DFT results

[r²SCAN] Ta3GeB (Cmcm): reflectance (450 nm) = 46 %, reflectance (550 nm) = 50 %, reflectance (633 nm) = 53 %, reflectance (650 nm) = 54 %
[r²SCAN] ordered Ba0.5Sr0.5Mg (Fm-3m, cubic): reflectance (450 nm) = 56 %, reflectance (550 nm) = 56 %, reflectance (633 nm) = 52 %, reflectance (650 nm) = 50 %
[r²SCAN] Au6Zn2Ga (C2/m): reflectance (450 nm) = 67 %, reflectance (550 nm) = 75 %, reflectance (633 nm) = 78 %, reflectance (650 nm) = 79 %
[r²SCAN] Nb4C2SbS (P-6m2, hexagonal): reflectance (450 nm) = 47 %, reflectance (550 nm) = 57 %, reflectance (633 nm) = 62 %, reflectance (650 nm) = 64 %